DFT results

When Pb3SnTe4 (space group No. 123) (-1.2% biaxial strain in the (001) plane) is calculated with DFT-PBE, the strain along the (001) plane normal is 0.078 %.